Crystal	Space group	Functional	Reflectivity (450 nm) [%]	Reflectivity (550 nm) [%]	Reflectivity (633 nm) [%]	Reflectivity (650 nm) [%]
YbAg2	Imma	r2SCAN	72	73	67	67